At the HSEsol+SOC level, TiAl2 (P63/mmc) (on the lattice of ScAl2) (remark: doubtful: the average over energy may be far from the value at the Fermi level itself, and can even change the other way) shows a density of states within about 0.4 eV of the Fermi level of 0.329 states/eV per atom.

According to r²SCAN, monoclinic AsBi₄PSSe₃ (#8) has a hole mass (harmonic mean over directions) of 0.273 m_e, a highest zone-centre vibration of the computed cell of 349.8 cm⁻¹ and an energy of mixing from Bi4As2Se3S and Bi4P2Se3S in the Cm structure of 3.811 meV/atom.

At the r2SCAN+D3(BJ) level, trigonal S₇SeTa₂W₂ (#156) (remark: without LO-TO splitting) shows a top optical phonon of 422 cm⁻¹.

At the WC level, LaO2 (C2/m) (remark: without LO-TO splitting) shows a top optical phonon of 847 cm⁻¹.

At the HSE level, monoclinic CSiSn (#8) shows a lowest optical phonon at the zone centre (negative if imaginary) of 79.63 cm⁻¹.

According to rSCAN, trigonal Br₆IrLiNa₂ (#164) (remark: doubtful: it includes the strain energy of another functional's geometry) has an energy of formation of -1.25 eV per atom.

At the MACE-MPA-0 (machine-learned potential) level, tetragonal Se₄SnZn₂ (#82) shows a shear modulus (Hill average) of 19.58 GPa, a Young's modulus (Hill average) of 49.30 GPa, an elastic constant C11 of 48.38 GPa, an elastic constant C12 of 26.98 GPa, an elastic constant C13 of 25.68 GPa and an elastic constant C33 of 53.04 GPa.

According to GGA-PBEsol, rhombohedral AlMg₂Zn₃ (#166) has a density of states within about 0.2 eV of the Fermi level of 0.320 states/eV per atom, a shear modulus (Hill average) of 22.70 GPa, a Young's modulus (Hill average) of 61.28 GPa, an elastic constant C11 of 103.2 GPa, an elastic constant C12 of 54.68 GPa and an elastic constant C13 of 47.80 GPa.